Relaxed structures from a DFT study of the C40 VSi2(0001) / 7 O atoms per nm² / C40 VSi2(0001) junction

They can include metastable forms and reference structures, such as a clean host or a free molecule. Learned potentials proposed many of the starting structures, and made any amorphous part.

One of the parted halves (O5Si45V23, net moment 8.9 μB), relaxed in r2SCAN with the first 24 atoms held:
73
Lattice="9.0595 0 0 -4.5298 7.8458 0 0 0 35" pbc="T T F"
V 4.445 0.013 23.759
V 8.974 0.013 23.759
Si 2.207 1.336 23.759
Si 6.736 1.336 23.759
Si -0.112 2.613 23.759
Si 4.418 2.613 23.759
V 2.18 3.936 23.759
V 6.709 3.936 23.759
Si -0.058 5.259 23.759
Si 4.472 5.259 23.759
Si -2.377 6.536 23.759
Si 2.153 6.536 23.759
Si 3.312 0.698 25.868
Si 7.842 0.698 25.868
V 1.047 1.975 25.868
V 5.577 1.975 25.868
Si -1.218 3.251 25.868
Si 3.312 3.251 25.868
Si 1.047 4.621 25.868
Si 5.577 4.621 25.868
V -1.218 5.898 25.868
V 3.312 5.898 25.868
Si -3.483 7.174 25.868
Si 1.047 7.174 25.868
O -3.662 7.076 14.137
O 5.851 1.505 14.447
O 4.226 3.72 14.51
O 2.911 5.986 14.542
Si 5.436 2.868 15.234
Si 4.133 7.001 15.158
Si 1.402 2.401 15.346
O 6.784 3.819 15.293
Si 2.979 4.479 15.319
V -2.448 7.783 15.325
V 6.349 0.064 15.424
Si -0.282 6.511 15.367
V -0.43 4.027 15.468
V 4.48 0.026 17.441
Si 6.742 1.333 17.448
Si 2.255 1.364 17.368
Si -0.085 2.558 17.392
Si 4.451 2.604 17.411
V 6.732 3.919 17.407
Si -0.061 5.296 17.449
Si 4.41 5.257 17.404
Si -2.37 6.505 17.39
V 4.38 7.804 17.384
V 2.154 3.946 17.476
Si 2.136 6.472 17.477
Si 3.305 0.689 19.534
Si 7.848 0.674 19.527
V 1.05 1.972 19.514
V 5.578 1.979 19.542
Si -1.206 3.26 19.53
Si 3.321 3.26 19.539
Si 5.575 4.616 19.54
V -1.226 5.906 19.536
Si -3.482 7.181 19.5
Si 1.051 7.187 19.544
Si 1.042 4.621 19.553
V 3.323 5.893 19.56
V 2.182 0.012 21.643
Si -0.106 1.336 21.639
Si 4.417 1.338 21.646
Si 2.203 2.612 21.642
Si 6.743 2.612 21.644
Si -2.375 5.258 21.646
Si -0.059 6.536 21.65
Si 4.484 6.538 21.644
V 6.712 0.015 21.651
V -0.084 3.932 21.657
V 4.446 3.934 21.657
Si 2.155 5.259 21.654
